DFT results

- rutile (O2Ti), Ce-for-Ti substitution, 1 in 8: SevenNet-0+D3(BJ) (machine-learned potential) substitution energy -0.19 eV
- Ta2MoSe4Te2 (P3m1), neutral Ta-on-Mo antisite, 36-atom cell, from the pure elements: DFT-r2SCAN (remark: doubtful: it includes the strain energy of another functional's geometry) formation energy E_f -0.08 eV
- TiSiSb (P4/nmm), (100) surface, 10.8 Å film: PET-OMAD-S (machine-learned potential) γ_surf 1.52 J m⁻²
- (11-20)-oriented hexagonal C2GaSnZr4 surface (P-6m2, hexagonal), 5.0 Å film: DFT (LDA) (remark: doubtful: it includes the strain energy of another functional's geometry) γ_surf 2.23 J m⁻²
- (10-10)-oriented trigonal ordered Sn0.5Ge0.25Si0.25 surface (P-3m1, trigonal), 14.6 Å film, hydrogen-capped: DFT-PBEsol vacuum work function 4.17 eV
- Lu2SbPO8 (P-42m): DFT (LDA) (remark: doubtful: it includes the strain energy of another functional's geometry) formation energy -2.90 eV atom⁻¹
- tetragonal BiCl5Cs2 (I4mm, tetragonal), neutral Cl self-interstitial, 32-atom cell, from the pure elements: SevenNet-0 (machine-learned potential) formation energy E_f -0.75 eV
- (0001)-oriented hexagonal InPd3 surface (P6_3/mmc, hexagonal), 20.4 Å film: rev-vdW-DF2 electronic DOS in a window of about ±0.2 eV centered on the Fermi energy 0.841 states/eV per atom